Computed values

Compound & Space group & Method & Result \\
\hline
CsRbHfCl6 & F-43m & DFT-HSE06 & calculated band-gap energy 5.55 eV \\
Pb$_8$CdCs$_6$ & R$\bar{3}$, No. 148 & r²SCAN+rVV10 & net magnetization 0.00 μ_B/atom \\